Simulation summary

| compound | case | functional | remark | result |
|---|---|---|---|---|
| clean (111) surface of copper | C atom (in C11H10Co2O5; bonded to O and Co, and to Cu of the surface; C-O 1.17 Å, C-Co 1.84 Å, C-surface Cu 2.05 Å; one of 2 alike) of the adsorbed product of the step CCTBA → CO* + C11H10Co2O5* (CCTBA dissociates at its Co-C bond), coverage 1.14 per nm² | r²SCAN on r²SCAN+rVV10 geometries | the product may have lower forms | C Bader charge (ground state) 0.82 e; Bader charge of C with the core hole (hole charge included) 0.15 e; extra electrons in the adsorbate's Bader volumes with the core hole relative to the ground state (overestimate of charge transfer) 1.00; range of initial-state C 1s core-level shifts among like atoms (max − min) 0.08 eV |
| 4H-SiC | (C_Si + B_Si) complex, 4H polytype, charge +1, on the Si site with 4 C at 1.88 to 1.89 Å | r2SCAN meta-GGA | - | net Bader charge of one carbon atom located 1.5 Å from the centre of the defect -1.21 e; net Bader charge of one carbon atom located 1.7 Å from the centre of the defect 0.05 e; average partial charge from Bader analysis of 2 carbon atoms 2.1 Å away from the defect center -2.59 e; average partial charge from Bader analysis of 2 carbon atoms 2.4 Å away from the defect center -1.94 e; average partial charge from Bader analysis of 2 silicon atoms 2.5 Å away from the defect center 2.69 e; average partial charge from Bader analysis of 2 silicon atoms 2.8 Å away from the defect center 2.70 e |